1. orthorhombic Rh2 Si3 Y3 (No. 63): r2SCAN meta-GGA 4d-projected local density of states at the Fermi level per eV per yttrium atom 0.51, 4d-projected local density of states at the Fermi level per eV per rhodium atom 0.57, 3p-projected local density of states at the Fermi level per eV per silicon atom 0.29
2. hexagonal Ni3 Si1 W2 (No. 194): r2SCAN meta-GGA interband imaginary permittivity ε″ at 0.5 eV 59, interband imaginary permittivity ε″ at 0.75 eV 55, interband imaginary permittivity ε″ at 1 eV 50, interband imaginary permittivity ε″ at 1.25 eV 47, interband imaginary permittivity ε″ at 1.5 eV 38, interband imaginary permittivity ε″ at 2 eV 27